DFT results

[r2SCAN+D3(BJ)] orthorhombic Ca6HfSe5S3 (No. 42): effective mass of electrons = 0.55 m0